DFT results

formula & space group & case & theory & remark & result \\
\hline
amorphous In-Zn-O with In:Zn = 5:1 & - & O atom (neighbours In at 2.06 Å (which has 6 O), In at 2.09 Å (5 O), In at 2.11 Å (6 O); 2.67 Å from the defect) at an O vacancy with one H 3.7 Å away (charge -1; as H on metal; the missing O was bonded to 3 In; the metals nearest to the vacant site are In at 1.9 Å, In at 2.0 Å, In at 2.4 Å, In at 2.7 Å and Zn at 4.0 Å) & HSE06 ΔSCF on r2SCAN geometries & not checked against measurements; a learned potential made the glass; the structure isn't a minimum in HSE06; it may ionize in a larger cell; metals trap two of the electrons, and in HSE06 such forms are almost never as stable as charge +1; without the cell's charged background, about 0.2 eV higher per unit of positive charge & O 1s core-level binding energy shift relative to the O average in the defect-free film -1.00 eV \\
monoclinic HfO$_{2}$ & - & (Ta$_\text{Hf}$ + Sr$_\text{Hf}$) complex, charge -1, atom: O with 1 Ta at 1.94 Å, 1 Hf at 1.99 Å and 1 Sr at 2.28 Å, 1.9 Å from the defect & HSE06 ΔSCF on r2SCAN geometries & such values missed their lab check & O 1s core-level shift relative to the same site in the perfect crystal -0.25 eV; O 1s core-level shift with respect to the site-averaged pristine bulk value -0.51 eV \\
Ta$_{2}$O$_{5}$ (amorphous, 4.7 surface OH per nm²) & - & O atom (bonded to Mo, and to Ta of the surface) of intact adsorbed MoO2Cl2, adsorbed at an areal density of 0.79/nm² & r2SCAN ΔSCF on r2SCAN+rVV10 geometries & not checked against measurements; one small patch, and a learned potential made the glass; the surface is metastable, as it has a lower form & O 1s binding energy shift relative to O bonded to Mo in gas-phase MoO$_{2}$Cl$_{2}$ -2.75 eV; O 1s BE shift, initial-state part (reference: O bonded to Mo in gas-phase MoO$_{2}$Cl$_{2}$) -1.15 eV; screening contribution to the O 1s binding energy shift with respect to O bound to Mo in gaseous MoO$_{2}$Cl$_{2}$ -1.60 eV \\
amorphous InGaZnO$_{4}$ capped with amorphous HfO$_{2}$ & - & O atom (bonded to 2 Ga at 1.86 to 1.91 Å, 1 Zn at 1.93 Å and 1 In at 2.27 Å; 4.5 Å from the defect's centre; 4.8 Å into the amorphous InGaZnO4 from the interface) at an O vacancy with added 2 H (charge +2; 5.1 Å into the amorphous InGaZnO4 from the interface) in a stack & HSE06 ΔSCF & atoms' shifts narrowly missed their lab check; one small model of the interface; includes a wider rearrangement of the stack; the passivant doesn't stay bonded at the defect & ΔBE(O 1s) vs. the interior mean of defect-free amorphous InGaZnO$_{4}$ 0.48 eV \\
rhombohedral LaAlO3 & R-3c & Sr on La's site next to a vacancy of O, charge +1, atom: O with 2 Al at 1.86 to 1.95 Å, 3 La at 2.65 to 2.70 Å and 1 Sr at 2.78 Å, 2.6 Å from the defect & r2SCAN ΔSCF & such values missed their lab check & O 1s XPS chemical shift relative to the defect-free host 0.28 eV; initial-state term of ΔE$_{B}$(O 1s) (defective minus perfect crystal) 0.33 eV; final-state term of the O 1s CLS (referenced to the defect-free bulk) -0.05 eV \\
amorphous In-Ga-O with In:Ga = 1:1 & - & O atom (neighbours Ga at 1.88 Å (which has 4 O), In at 2.05 Å (4 O), In at 2.13 Å (5 O)), quenched structure 7, no defects & r2SCAN ΔSCF & not checked against measurements; a learned potential made the glass & O 1s core-level binding energy shift relative to the O average in the defect-free film 0.52 eV \\
amorphous In-Ga-O with In:Ga = 2:1 & - & O atom (of a hydroxyl; neighbours In at 2.23 Å (which has 6 O), In at 2.26 Å (5 O); H at 0.971 Å; 0.97 Å from the defect) at interstitial H (charge +1; as a hydroxyl; nearest metals In at 2.6 Å, In at 2.6 Å, In at 2.8 Å, Ga at 2.8 Å and Ga at 3.0 Å) & LAK ΔSCF on r2SCAN geometries & a learned potential made the glass; without the cell's charged background, about 0.2 eV higher per unit of positive charge & O 1s core-level binding energy shift relative to the O average in the defect-free film 1.41 eV \\
amorphous In-Zn-O with In:Zn = 1:5 & - & O atom (neighbours Zn at 1.91 Å (which has 3 O), Zn at 1.93 Å (4 O), Zn at 2.02 Å (4 O), Zn at 2.03 Å (4 O)), quenched structure 4, no defects & LAK ΔSCF on r2SCAN geometries & not checked against measurements; a learned potential made the glass & O 1s core-level binding energy shift relative to the O average in the defect-free film 0.22 eV \\
bare Ru(0001) & - & O atom (bonded to C and Hf) of intact adsorbed Hf(OtBu)4, coverage 0.63 per nm² & RPBE ΔSCF on r2SCAN+rVV10 geometries & not checked against measurements & core-level O 1s binding-energy shift (relative to O bonded to C and Hf in gaseous Hf(OtBu)4, after adding the adsorbate-free surface's work function) -0.35 eV \\
clean GaN(10$\bar{1}$0) & - & O atom (bonded to C, and to Ga of the surface) of intact adsorbed HCOOH, adsorbed at an areal density of 1.01/nm² & HSE06 ΔSCF on r2SCAN+rVV10 geometries & not checked against measurements; at best metastable, as a reacted form is lower & O 1s binding energy shift relative to O bonded to C in gas-phase HCOOH -3.58 eV \\
amorphous InGa$_{3}$Zn$_{2}$O$_{8}$ capped with amorphous Al$_{2}$O$_{3}$ & - & O atom (bonded to 3 Al at 1.77 to 2.01 Å; 4.1 Å from the defect's centre; 4.1 Å into the amorphous Al2O3 from the other interface) at an O vacancy (charge +2; 5.2 Å into the amorphous Al2O3 from the interface) in a stack & PBEsol ΔSCF on HSE06 geometries & atoms' shifts narrowly missed their lab check; one small model of the interface & O 1s binding energy shift with respect to the same atom without the defect 1.83 eV; initial-state O 1s binding energy shift relative to the same atom in the defect-free structure 1.77 eV; final-state term of ΔE$_{B}$(O 1s) relative to the same atom in the defect-free model 0.06 eV \\
SiO$_{2}$/Si(110) & - & O atom (bonded to 1 Si at 1.60 Å and 1 P at 1.61 Å with an angle of 146°; bonded to the added P; 2.9 Å into the amorphous SiO2 from the interface) at a Si dangling bond (backed by three O) with P in place of the Si (charge 0; 4.3 Å into the amorphous SiO2 from the interface) in a stack & HSE06 ΔSCF & atoms' shifts narrowly missed their lab check; one small model of the interface & ΔBE(O 1s) vs. the interior mean of defect-free amorphous SiO$_{2}$ -0.09 eV \\
HfZrO4 & Pc & Si on Hf's site next to W on Hf's site, polar orthorhombic phase, Hf and Zr in alternate (001) planes, charge +2, atom: O with 1 W at 1.85 Å, 2 Zr at 2.10 to 2.20 Å and 1 O at 2.39 Å, 1.9 Å from the defect & PBEsol ΔSCF on r2SCAN geometries & such values missed their lab check & O 1s core-level shift relative to the same site in the perfect crystal 0.55 eV; O 1s core-level shift with respect to the site-averaged pristine bulk value 0.78 eV \\
bare Al(111) & - & O atom (in C11H10Co2O5; bonded to C; one of 5 alike) of the adsorbed product of the step CCTBA → CO* + C11H10Co2O5* (CCTBA dissociates at its Co-C bond), coverage 0.91 per nm² & RPBE ΔSCF on r2SCAN+rVV10 geometries & not checked against measurements; the product may have lower forms & ΔE$_{B}$(O 1s) + Φ(adsorbate-free surface), relative to gaseous Co2(CO)6(HC≡CtBu), O bonded to C -2.52 eV \\
bare β-Si3N4(10-10) & - & O atom (bonded to H and C, and to Si of the surface) of intact adsorbed MeOH, coverage 0.76 per nm² & PBEsol ΔSCF on r2SCAN+rVV10 geometries & not checked against measurements & O 1s core-level shift (CLS) with respect to O bonded to H and C in gas-phase MeOH 3.00 eV \\
amorphous In-Ga-Zn-O (In:Ga:Zn = 2:3:1) & - & O atom (neighbours Ga at 1.80 Å (which has 4 O), Ga at 1.92 Å (4 O), In at 2.21 Å (6 O); 3.4 Å from the defect) at an O vacancy holding one H (charge +1; as H on metal; the missing O was bonded to 1 In and 2 Ga; nearest metals Ga at 1.6 Å, In at 2.5 Å, Ga at 2.8 Å, Ga at 2.8 Å and In at 3.2 Å) & HSE06 ΔSCF on r2SCAN geometries & not checked against measurements; a learned potential made the glass; includes a lasting rearrangement of the glass; without the cell's charged background, about 0.2 eV higher per unit of positive charge & O 1s core-level binding energy shift relative to the O average in the defect-free film 0.02 eV \\